Calculated properties

Crystal  Space group  System  Method  Remark  Formation energy [eV]
GaAl2N3  Cm  V_N^{0} defect (site 6 of 6), 24-atom host supercell, chemical potentials taken from the elemental phases  DFT-LDA  doubtful: it includes the strain energy of another functional's geometry  6.20
CuBiSCl2  Cmcm  S_i^{0} defect, 30-atom host supercell, chemical potentials taken from the elemental phases  MACE-MPA-0 (machine-learned potential)  doubtful: it includes the strain energy of another functional's geometry  1.66
Ru2FeSn  Fm-3m  neutral Fe-on-Sn antisite, 32-atom cell, from the pure elements  AM05  doubtful: it includes the strain energy of another functional's geometry  1.29
W2SSe3  P3m1  W_Se^{0} defect (site 1 of 3), 24-atom host supercell, chemical potentials taken from the elemental phases  DFT (PBE)  doubtful: it includes the strain energy of another functional's geometry  5.87
BaPtP  P2_13  V_P^{0} defect, 24-atom host supercell, chemical potentials taken from the elemental phases  MACE-MPA-0 (machine-learned potential)  -  2.58
Si2CGe  P3m1  V_Ge^{0} defect, 36-atom host supercell, chemical potentials taken from the elemental phases  DFT (PBEsol)  -  -1.54
KLiTa2O6  R3  neutral Li-on-Ta antisite (site 1 of 2), 30-atom cell, from the pure elements  DFT (PBEsol)  -  11.95
GeSi2  P3m1  V_Ge^{0} defect (site 3 of 4), 48-atom cell, Ge-rich growth conditions  vdW-DF-C09  doubtful: it includes the strain energy of another functional's geometry  2.43
SnGe3Si8  P1  V_Si^{0} defect (site 4 of 8), 24-atom host supercell, chemical potentials taken from the elemental phases  r2SCAN meta-GGA  -  2.95
NaBiTi2O6  R3  neutral Na-on-Ti antisite (6-fold site), 30-atom cell, from the pure elements  DFT-LDA  doubtful: it includes the strain energy of another functional's geometry  9.34
SnGe6Si  P3m1  V_Si^{0} defect, 32-atom host supercell, chemical potentials taken from the elemental phases  DFT (PBE)  doubtful: it includes the strain energy of another functional's geometry  0.07
In3Ga2AlAs6  P3m1  V_In^{0} defect (site 3 of 3), 36-atom host supercell, chemical potentials taken from the elemental phases  MACE-MPA-0 (machine-learned potential)  -  2.41